{"formula": "Hf2Pb3S7", "sg": "Cmc2_1", "xc": "G0W0 with spin-orbit coupling", "calculated band-gap energy [eV]": 2.22}
{"formula": "LaNaP4S12Sn2", "sg": "P1", "xc": "HSE06", "calculated band-gap energy [eV]": 2.92}
{"formula": "C2H4B7N7", "sg": "Pm", "xc": "DD-RSH-CAM", "calculated band-gap energy [eV]": 7.16}
{"formula": "Ir3KTe8", "sg": "P-1", "xc": "HSE06", "calculated band-gap energy [eV]": 0.44}
{"formula": "BaO5Sr4", "sg": "C2/m", "xc": "HSE06", "calculated band-gap energy [eV]": 4.40}
{"formula": "CoNi2", "sg": "P-3m1", "xc": "r2SCAN", "calculated band-gap energy [eV]": 0.00}
{"formula": "HgS4Sb2", "sg": "C2/m", "xc": "DD-r²SCANH with spin-orbit coupling", "calculated band-gap energy [eV]": 1.87}
{"formula": "Al2Pd2Sr", "sg": "I4/mmm", "xc": "PBEsol", "calculated band-gap energy [eV]": 0.00}
{"formula": "Al4As5In", "sg": "C222_1", "xc": "HSE06", "calculated band-gap energy [eV]": 2.10}
{"formula": "Ca2N", "sg": "R-3m", "xc": "optB86b-vdW", "calculated band-gap energy [eV]": 0.00}
{"formula": "AsO3Sc", "sg": "R-3", "xc": "HSE06", "calculated band-gap energy [eV]": 4.21}
{"formula": "perovskite BaHfS3", "xc": "HSE06", "calculated band-gap energy [eV]": 2.03}
{"formula": "O9Ta2Zn4", "sg": "P-3c1", "xc": "HSE06", "calculated band-gap energy [eV]": 4.77}
{"formula": "Be2B2O5", "sg": "Imm2", "xc": "DD-r²SCANH", "calculated band-gap energy [eV]": 9.87}
{"formula": "Au17Al12", "sg": "I-43m", "xc": "PBEsol", "calculated band-gap energy [eV]": 0.00}
{"formula": "Se3Te3", "sg": "R3", "experimental value": "Se0.5Te0.5 (alloy, P3121): optical gap = 0.75 eV (approximate, nominal composition, optical absorption)", "xc": "HSEsol", "calculated band-gap energy [eV]": 1.36}